Calculations on the etch step (*N)2SiF2 + HF(g) + NH3(g) → (*N)SiF3 + *NH + NH3(g) (HF breaking the Si-N back bond, with NH3 as the proton's relay; once the site has reacted with 1 HF) on amorphous Si3N4 with 4.3 F and 4.3 NH per nm² (at the Si that starts bonded to F at 1.58, F at 1.58, N at 1.72 and N at 1.74 Å, whose 1.72 Å bond breaks, 1.16 nm² cell) with rev-vdW-DF2//r2SCAN+rVV10 (remark: not checked against measurements; its edge-sharing tetrahedra may be unusually reactive; one patch of a glass that a learned potential made; one site of one small amorphous model; the surface is metastable, as it has a lower form) yield a ΣE(isolated products) − ΣE(isolated reactants) of -0.90 eV and an energy of reaction from infinitely separated reactants to surface-bound products prior to desorption of -1.32 eV.